Q: What does HSE06 give for monoclinic ordered Ga₀.₂₅Sc₀.₂₅In₀.₅N [Cm] (+1% biaxial strain in the (100) plane) (remark: without LO-TO splitting)?
A: The highest-frequency Γ mode without LO–TO splitting is 622 cm⁻¹.